{"formula": "(0001)-oriented wurtzite Al0.67Sc0.33N between short-circuited titanium-terminated TiN(111) electrodes", "case": "8 cation planes thick, ordered alloy with zigzag chains of the rarer cation, rock-salt TiN strained to fit the film, single domain, with Mg in place of all the outermost cations at its top interface, polarized away from the top interface", "xc": "PBEsol on r²SCAN+rVV10 geometries", "remark": "not checked against measurements; the electrode is strained by up to 5.6%", "Δ(E_CBM − EF) at the top interface relative to the stoichiometric termination [eV]": 0.79}
{"formula": "a shorted capacitor of polar (Pca21) Hf0.5Zr0.5O2 (001) between Mo(110) electrodes", "case": "8 cation planes thick, ordered alloy, bcc Mo strained to fit the film, abrupt single-domain model, polarization counted from cubic fluorite, with Nb in place of all the outermost cations and 1/2 O added for each outermost cation at its top interface, polarized away from the top interface", "xc": "RPBE on r²SCAN+rVV10 geometries", "remark": "not checked against measurements", "Δ(E_CBM − EF) at the top interface relative to the stoichiometric termination [eV]": 0.50}
{"formula": "a shorted capacitor of polar (Pca21) Hf0.5Zr0.5O2 (001) between Ta-ended TaN(111) electrodes", "case": "8 cation planes thick, ordered alloy, rock-salt TaN strained to fit the film, abrupt single-domain model, polarization counted from cubic fluorite, with 1/2 O removed for each outermost cation at its top interface, polarized toward the top interface", "xc": "r²SCAN+rVV10", "remark": "not checked against measurements; an electrode reconstructed; an electrode reconstructed in the reference capacitor", "Δ(E_CBM − EF) at the top interface relative to the stoichiometric termination [eV]": -1.29}
{"formula": "(001)-oriented polar orthorhombic ZrO2 (space group Pca2_1) between short-circuited (110)-oriented tungsten electrodes", "case": "8 cation planes thick, bcc W strained to fit the film, abrupt single-domain model, polarization counted from cubic fluorite, with 1/2 N added for each outermost cation at its top interface, polarized away from the top interface", "xc": "TASK on r²SCAN+rVV10 geometries", "remark": "not checked against measurements", "Δ(E_CBM − EF) at the top interface relative to the stoichiometric termination [eV]": -0.07}
{"formula": "a shorted capacitor of wurtzite Al0.67Sc0.33N (0001) between W(110) electrodes", "case": "8 cation planes thick, ordered alloy with zigzag chains of the rarer cation, bcc W strained to fit the film, abrupt single-domain model, with 1/3 N added for each outermost cation at its top interface, polarized toward the top interface", "xc": "LDA on r²SCAN+rVV10 geometries", "remark": "not checked against measurements", "Δ(E_CBM − EF) at the top interface relative to the stoichiometric termination [eV]": 0.09}
{"formula": "a shorted capacitor of polar (Pca21) Hf0.5Zr0.5O2 (111) between Rh(111) electrodes", "case": "6 cation planes thick, ordered alloy, fcc Rh strained to fit the film, abrupt single-domain model, polarization counted from cubic fluorite, with 1/2 O removed for each outermost cation at its top interface, polarized away from the top interface", "xc": "TASK on r²SCAN+rVV10 geometries", "remark": "not checked against measurements", "Δ(E_CBM − EF) at the top interface relative to the stoichiometric termination [eV]": -0.31}
{"formula": "(111)-oriented polar orthorhombic ZrO2 (space group Pca2_1) between short-circuited (0001)-oriented ruthenium electrodes", "case": "6 cation planes thick, hcp Ru strained to fit the film, abrupt single-domain model, polarization counted from cubic fluorite, with 1/2 F added for each outermost cation at its top interface, polarized toward the top interface", "xc": "LDA on r²SCAN+rVV10 geometries", "remark": "not checked against measurements; rough, as the potential in the film isn't linear; the film became distorted at an interface", "Δ(E_CBM − EF) at the top interface relative to the stoichiometric termination [eV]": 0.09}
{"formula": "(001)-oriented polar orthorhombic HfO2 (space group Pca2_1) between short-circuited titanium-terminated TiN(111) electrodes", "case": "8 cation planes thick, rock-salt TiN strained to fit the film, abrupt single-domain model, polarization counted from cubic fluorite, with 1 O added for each outermost cation at its top interface, polarized toward the top interface", "xc": "LDA on r²SCAN+rVV10 geometries", "remark": "not checked against measurements", "Δ(E_CBM − EF) at the top interface relative to the stoichiometric termination [eV]": -0.34}
{"formula": "(001)-oriented polar orthorhombic HfO2 (space group Pca2_1) between short-circuited (110)-oriented tungsten electrodes", "case": "8 cation planes thick, bcc W strained to fit the film, abrupt single-domain model, polarization counted from cubic fluorite, with 1/2 N added for each outermost cation at its top interface, polarized toward the top interface", "xc": "PBEsol on r²SCAN+rVV10 geometries", "remark": "not checked against measurements", "Δ(E_CBM − EF) at the top interface relative to the stoichiometric termination [eV]": -0.34}